{"compound": "Zn at a Σ = 13 (510)[001] symmetric tilt GB in body-centred cubic Mo", "system": "preferred interstitial site, areal solute density 1/0.76 nm⁻²", "method": "DFT-r2SCAN", "remark": "this method missed its lab check", "E_seg relative to a substitutional site in bulk Mo (negative if bound) [eV]": -0.31}